Simulation summary

ScMnF5 (space group C2/c, No. 15), neutral interstitial F, 28-site supercell by DD-RSH-CAM (remark: doubtful) → calculated widest gap near the Fermi level 3.604 eV
moganite (silica), H substitutional on O (site 1 of 3), sublattice concentration 1/24 by r²SCAN → net spin moment of the cell 1 μB, largest spin moment on one atom 0.140 μB
TiAu2 (space group I4/mmm), (101) surface, 12.7 Å film by vdW-DF2 → work function 4.7 eV
NbWS2Se2 (space group P3m1, No. 156) by HSEsol → density of states within about 0.4 eV of the Fermi level 0.311 states/eV per atom